formula & symmetry & case & theory & work function [eV] \\
\hline
tetragonal Nb$_2$Rh$_2$InSb (110) surface & I-42d, No. 122 & 4.3 Å slab & GGA-PBEsol & 4.39 \\
tetragonal Nb$_4$NiP (101) surface & P4/mcc, No. 124 & 5.8 Å slab & r²SCAN & 3.99 \\
orthorhombic SrZnGa$_2$ (001) surface & Cmcm, No. 63 & 10.1 Å slab & r2SCAN+SOC & 4.03 \\
Ti2Ge & P-62m & (10-10) surface, 17.9 Å film & r²SCAN & 3.96 \\
PtAg & - & (10-11)-cut slab, thickness ≈ 9 Å, indexed as {20-21} in the underlying hexagonal cell, Cu substituted for the outermost Ag & GGA-PBEsol & 4.93 \\
hexagonal Sr$_2$Zn$_6$Ga$_3$ (10-10) surface & P-62m, No. 189 & 20.0 Å slab & BEEF-vdW & 3.43 \\
Y6PSe3S2 & C2/m & (010) surface, 17.7 Å film & GGA-PBEsol & 2.70 \\
Ta3Nb2W5 & P2/m & (110) surface, 4.7 Å film & HSE06 & 4.00 \\
rhombohedral AgAlSe$_2$ (10-10) surface & R-3m, No. 166 & 5.4 Å slab & LDA & 5.14 \\
triclinic Hf$_2$Zr$_2$C$_3$ (001) surface & P-1, No. 2 & 11.2 Å slab & MS-B86bl & 2.90 \\
ZrNb2C3 & Immm & (010) surface, 9.0 Å film & r²SCAN & 3.40 \\
orthorhombic TiTe$_5$ & Cmcm, No. 63 & 2D sheet, 2 monolayers & optB86b-vdW & 4.57 \\